Calculated properties

At the r2SCAN level, Cr4MgSe8 (space group F-43m) shows a number of 3d electrons per chromium atom in filled states of 4.7, an occupied Cr 3d band centre relative to EF of -2.08 eV, a number of 4p electrons per selenium atom in filled states of 4.6 and an occupied Se 4p band centre relative to EF of -2.65 eV.
According to r²SCAN+rVV10, Sn2Ag5Se7 (space group C2) has a number of 4d electrons per silver atom in filled states of 9.8, an occupied Ag 4d band centre relative to EF of -3.48 eV, a number of 5s electrons per tin atom in filled states of 1.3, an occupied Sn 5s band centre relative to EF of -8.22 eV, a number of 5p electrons per tin atom in filled states of 2.0 and a number of 4p electrons per selenium atom in filled states of 4.7.
At the r²SCAN+U level, BiCoF5 (space group C2/c) shows a number of 2p electrons per fluorine atom in filled states of 5.7 and a barycentre of the filled part of the F 2p band referenced to the valence band edge Ev of -3.91 eV.
At the r²SCAN+rVV10 level, Pb3Rb5Br12 (space group P-62m) shows a number of 4p electrons per rubidium atom in filled states of 6.0, an occupied Rb 4p band centre relative to EF of -9.35 eV, a number of 6s electrons per lead atom in filled states of 1.9, an occupied Pb 6s band centre relative to EF of -6.45 eV, a number of 6p electrons per lead atom in filled states of 1.4 and a number of 4p electrons per bromine atom in filled states of 5.5.
At the r2SCAN level, ZnPd4La2P3 (space group P-4m2) shows a number of 3d electrons per zinc atom in filled states of 10, an occupied Zn 3d band centre relative to EF of -7.75 eV, a number of 3p electrons per phosphorus atom in filled states of 3.7 and an occupied P 3p band centre relative to EF of -3.90 eV.
At the r²SCAN+rVV10 level, In2P2S6 (space group Pc) shows a number of 5s electrons per indium atom in filled states of 1.4, a barycentre of the filled part of the In 5s band referenced to the valence band edge Ev of -3.93 eV, a number of 5p electrons per indium atom in filled states of 1.2, a number of 3p electrons per phosphorus atom in filled states of 2.9, a number of 3p electrons per sulfur atom in filled states of 4.5 and a barycentre of the filled part of the S 3p band referenced to the valence band edge Ev of -3.48 eV.
At the r²SCAN+rVV10 level, Nb3TeI4Cl3 (space group P3m1) shows a number of 4d electrons per niobium atom in filled states of 4.1, a barycentre of the filled part of the Nb 4d band referenced to the valence band edge Ev of -2.29 eV, a number of 5s electrons per tellurium atom in filled states of 1.8, a barycentre of the filled part of the Te 5s band referenced to the valence band edge Ev of -10.68 eV, a number of 5p electrons per tellurium atom in filled states of 4.1 and a barycentre of the filled part of the Te 5p band referenced to the valence band edge Ev of -2.25 eV.
At the r2SCAN level, AuPd6Te (space group Fm-3m) shows a number of 4d electrons per palladium atom in filled states of 9.4, an occupied Pd 4d band centre relative to EF of -2.48 eV, a number of 5d electrons per gold atom in filled states of 9.7, an occupied Au 5d band centre relative to EF of -4.16 eV, a number of 5s electrons per tellurium atom in filled states of 1.7 and an occupied Te 5s band centre relative to EF of -12.67 eV.
At the r²SCAN+U level, CuAsTeO6 (space group P-31c) shows a number of 5s electrons per tellurium atom in filled states of 0.8, an occupied Te 5s band centre relative to EF of -12.20 eV, a number of 5p electrons per tellurium atom in filled states of 1.3, an occupied Te 5p band centre relative to EF of -7.82 eV, a number of 2p electrons per oxygen atom in filled states of 4.8 and an occupied O 2p band centre relative to EF of -5.04 eV.
According to r2SCAN, Sm2MoO6 (space group C2/c) has a number of 5d electrons per samarium atom in filled states of 1.2, a barycentre of the filled part of the Sm 5d band referenced to the valence band edge Ev of -2.80 eV, a number of 4d electrons per molybdenum atom in filled states of 3.3, a barycentre of the filled part of the Mo 4d band referenced to the valence band edge Ev of -4.97 eV, a number of 2p electrons per oxygen atom in filled states of 4.8 and a barycentre of the filled part of the O 2p band referenced to the valence band edge Ev of -2.62 eV.
At the r2SCAN level, V2RbSbO8 (space group Pnma) shows a number of 4p electrons per rubidium atom in filled states of 6.0, a barycentre of the filled part of the Rb 4p band referenced to the valence band edge Ev of -7.87 eV, a number of 3d electrons per vanadium atom in filled states of 2.9, a barycentre of the filled part of the V 3d band referenced to the valence band edge Ev of -2.82 eV, a number of 5s electrons per antimony atom in filled states of 0.6 and a barycentre of the filled part of the Sb 5s band referenced to the valence band edge Ev of -7.86 eV.
At the r2SCAN level, LaOS (space group Cmce) shows a number of 3p electrons per sulfur atom in filled states of 4.3 and a barycentre of the filled part of the S 3p band referenced to the valence band edge Ev of -3.20 eV.
At the r2SCAN level, Al4ZnNi2Zr (space group I4/mmm) shows a number of 4d electrons per zirconium atom in filled states of 3.6, an occupied Zr 4d band centre relative to EF of -1.87 eV, a number of 3d electrons per nickel atom in filled states of 9.0, an occupied Ni 3d band centre relative to EF of -2.36 eV, a number of 3d electrons per zinc atom in filled states of 9.9 and an occupied Zn 3d band centre relative to EF of -7.27 eV.
According to r2SCAN, Zn3AgPd2 (space group P4/mmm) has a number of 4d electrons per palladium atom in filled states of 9.6, an occupied Pd 4d band centre relative to EF of -3.40 eV, a number of 4d electrons per silver atom in filled states of 9.9, an occupied Ag 4d band centre relative to EF of -5.42 eV, a number of 3d electrons per zinc atom in filled states of 10 and an occupied Zn 3d band centre relative to EF of -7.64 eV.
At the r2SCAN level, double perovskite InCa2SbO6 shows a number of 5p electrons per antimony atom in filled states of 1.1, a barycentre of the filled part of the Sb 5p band referenced to the valence band edge Ev of -3.95 eV, a number of 2p electrons per oxygen atom in filled states of 5.1 and a barycentre of the filled part of the O 2p band referenced to the valence band edge Ev of -1.55 eV.
According to r2SCAN, ZrRb2Si3O9 (space group P6_3/m) has a number of 4p electrons per rubidium atom in filled states of 6.0, a barycentre of the filled part of the Rb 4p band referenced to the valence band edge Ev of -8.69 eV, a number of 4d electrons per zirconium atom in filled states of 1.7, a barycentre of the filled part of the Zr 4d band referenced to the valence band edge Ev of -3.07 eV, a number of 3p electrons per silicon atom in filled states of 0.9 and a barycentre of the filled part of the Si 3p band referenced to the valence band edge Ev of -4.13 eV.
At the r2SCAN level, Ru5TiSc2Si2 (space group P4/mbm) shows a number of 3d electrons per scandium atom in filled states of 1.7, an occupied Sc 3d band centre relative to EF of -1.95 eV, a number of 3d electrons per titanium atom in filled states of 2.7, an occupied Ti 3d band centre relative to EF of -1.99 eV, a number of 4d electrons per ruthenium atom in filled states of 7.5 and an occupied Ru 4d band centre relative to EF of -2.34 eV.
According to r2SCAN, Ga2ZnNb (space group I-4m2) has a number of 4p electrons per gallium atom in filled states of 2.3 and an occupied Ga 4p band centre relative to EF of -3.39 eV.
According to r2SCAN, CuRhNi2 (space group P4/mmm) has a number of 3d electrons per nickel atom in filled states of 8.8, an occupied Ni 3d band centre relative to EF of -2.00 eV, a number of 4d electrons per rhodium atom in filled states of 8.3, an occupied Rh 4d band centre relative to EF of -3.22 eV, a number of 3d electrons per copper atom in filled states of 9.8 and an occupied Cu 3d band centre relative to EF of -2.88 eV.
According to r2SCAN, GaIrFeV (space group F-43m) has a number of 4s electrons per gallium atom in filled states of 1.2, an occupied Ga 4s band centre relative to EF of -8.16 eV, a number of 4p electrons per gallium atom in filled states of 2.7 and an occupied Ga 4p band centre relative to EF of -4.27 eV.
According to r²SCAN+rVV10, Bi12Pd4Sr (space group Im-3) has a number of 4d electrons per palladium atom in filled states of 9.3, an occupied Pd 4d band centre relative to EF of -3.54 eV, a number of 6s electrons per bismuth atom in filled states of 1.9, an occupied Bi 6s band centre relative to EF of -11.03 eV, a number of 6p electrons per bismuth atom in filled states of 3.2 and an occupied Bi 6p band centre relative to EF of -2.89 eV.
According to r2SCAN, Pt12PdNi3 (space group P4/mmm) has a number of 3d electrons per nickel atom in filled states of 8.7, an occupied Ni 3d band centre relative to EF of -2.05 eV, a number of 4d electrons per palladium atom in filled states of 9.3, an occupied Pd 4d band centre relative to EF of -2.82 eV, a number of 5d electrons per platinum atom in filled states of 8.9 and an occupied Pt 5d band centre relative to EF of -3.55 eV.
According to r2SCAN, AuPdAgO4 (space group Imma) has a number of 2p electrons per oxygen atom in filled states of 4.9 and a barycentre of the filled part of the O 2p band referenced to the valence band edge Ev of -4.27 eV.
At the r²SCAN+rVV10 level, AuPtBa2As2 (space group P-6m2) shows a number of 5p electrons per barium atom in filled states of 6.0, an occupied Ba 5p band centre relative to EF of -13.23 eV, a number of 5d electrons per platinum atom in filled states of 9.2, an occupied Pt 5d band centre relative to EF of -2.70 eV, a number of 5d electrons per gold atom in filled states of 9.7 and an occupied Au 5d band centre relative to EF of -4.68 eV.
According to r2SCAN, Zr3C2 (space group C2/m) has a number of 4d electrons per zirconium atom in filled states of 2.8, a number of 2p electrons per carbon atom in filled states of 3.3 and an occupied C 2p band centre relative to EF of -2.93 eV.
At the r2SCAN level, Pd2MnIn (space group P4/mmm) shows a number of 4d electrons per palladium atom in filled states of 9.4, an occupied Pd 4d band centre relative to EF of -3.35 eV, a number of 3d electrons per manganese atom in filled states of 5.4, an occupied Mn 3d band centre relative to EF of -3.50 eV, a number of 5s electrons per indium atom in filled states of 1.1 and an occupied In 5s band centre relative to EF of -6.73 eV.
According to r2SCAN, Bi2Rh3As2 (space group P2_1/c) has a number of 4d electrons per rhodium atom in filled states of 8.3, an occupied Rh 4d band centre relative to EF of -2.99 eV, a number of 6s electrons per bismuth atom in filled states of 1.8, an occupied Bi 6s band centre relative to EF of -11.28 eV, a number of 6p electrons per bismuth atom in filled states of 3.0 and an occupied Bi 6p band centre relative to EF of -3.44 eV.
At the r²SCAN+U level, Cu8Fe2O5(PO4)4 (space group C2/m) shows a number of 2p electrons per oxygen atom in filled states of 5.1 and a barycentre of the filled part of the O 2p band referenced to the valence band edge Ev of -3.89 eV.
At the r2SCAN level, Ir6CoMn (space group P4/mmm) shows a number of 3d electrons per manganese atom in filled states of 5.6, an occupied Mn 3d band centre relative to EF of -3.02 eV, a number of 3d electrons per cobalt atom in filled states of 7.6, an occupied Co 3d band centre relative to EF of -2.79 eV, a number of 5d electrons per iridium atom in filled states of 7.9 and an occupied Ir 5d band centre relative to EF of -3.62 eV.
According to r2SCAN, BeRuTa (space group P-62m) has a number of 5d electrons per tantalum atom in filled states of 3.7, an occupied Ta 5d band centre relative to EF of -2.62 eV, a number of 4d electrons per ruthenium atom in filled states of 7.2 and an occupied Ru 4d band centre relative to EF of -2.89 eV.
At the r²SCAN+U level, CoCa2O4 (space group Immm) shows a number of 3d electrons per cobalt atom in filled states of 6.9, an occupied Co 3d band centre relative to EF of -3.84 eV, a number of 2p electrons per oxygen atom in filled states of 5.2 and an occupied O 2p band centre relative to EF of -2.15 eV.
At the r2SCAN level, PaCrPbO6 (space group P312) shows a number of 6s electrons per lead atom in filled states of 1.0, a barycentre of the filled part of the Pb 6s band referenced to the valence band edge Ev of -7.99 eV, a number of 6p electrons per lead atom in filled states of 0.9, a barycentre of the filled part of the Pb 6p band referenced to the valence band edge Ev of -4.76 eV, a number of 3d electrons per chromium atom in filled states of 4.1 and a barycentre of the filled part of the Cr 3d band referenced to the valence band edge Ev of -2.03 eV.